Calculated properties

detailed balance with unit sticking on rev-vdW-DF2 predicts that the O2/Ir(111) adsorption system (remark: this method missed its lab check on binding energies) has a common logarithm of the desorption rate coefficient k_des in s⁻¹ at 200 °C of 0.3, a common logarithm of the desorption rate coefficient k_des in s⁻¹ at 300 °C of 3.1 and a common logarithm of the desorption rate coefficient k_des in s⁻¹ at 400 °C of 5.1.

PBE0-D3(BJ) predicts that the gas-phase reaction Ni(thd)2 → Ni(thd) + thd (thd: 2,2,6,6-tetramethyl-3,5-heptanedionato) (remark: not checked against measurements; a ground state's spin is unsure) has a bond dissociation enthalpy at 298 K of 380.5 kJ/mol and an entropy of reaction, ΔS_rxn (T = 298 K, P = 1 bar) of 251 J/(mol K).

r2SCAN ΔSCF on r2SCAN+rVV10 geometries predicts that a C atom (in C2H5; bonded to 3 H and C) of reacted AlEt3 (split into C4H10Al (on O) and C2H5 (on Si)) on amorphous SiO2 with a surface OH density of 4.1 nm⁻² (surface coverage 0.69 nm⁻²) (remark: not checked against measurements; one small patch, and a learned potential made the glass; the surface is metastable, as it has a lower form; other products may be lower) has a C 1s XPS chemical shift vs. C bonded to 3 H and one C in gaseous triethylaluminium of -0.56 eV, an initial-state part of the C 1s shift (relative to C bonded to 3 H and C in gaseous AlEt3) of 0.42 eV and a final-state (screening) part of the C 1s shift (relative to C bonded to 3 H and C in gaseous AlEt3) of -0.98 eV.

HSE06 on r2SCAN geometries predicts that an O atom (bonded to 3 Ga; 3.67 Å from the defect) at an O vacancy holding one H (charge -1; as H on metal; the missing O was bonded to 1 In, 2 Ga and 1 Zn; nearest metals Ga at 1.8 Å, Ga at 2.1 Å, In at 2.3 Å, Zn at 2.4 Å and In at 3.7 Å) in glassy InGaZnO4 (remark: such values missed their lab check; a learned potential made the glass; metals trap two of the electrons, and in HSE06 such forms are almost never as stable as charge +1) has a ¹⁷O quadrupole coupling C_Q (eQV_zz/h) of 5.23 MHz.